Computed values

NpGa2 [P4332] by r2SCAN → calculated band gap 0.00 eV
CaCrN2 [#166] by r2SCAN+rVV10 (remark: the magnetic order is undecided) → net moment 0.50 μB per atom
Y3Mn2CoSi3 [#129] by r2SCAN → net moment 0.05 μB per atom
Be2NH [R-3m] by r2SCAN → net moment 0.00 μB per atom